Calculated properties

r2SCAN+rVV10 gives a surface Al atom (bonded to 3 O, and to N of the adsorbate; 0.4 Å above the adsorbate-free surface's top heavy atom) beside intact adsorbed benzotriazole on clean α-Al2O3(0001) (coverage 0.73 per nm²) a smallest bonded Al–O distance of 1.71 Å, a largest bond length d(Al–O) of 1.73 Å and a r(Al_surf–N_ads) of 1.97 Å.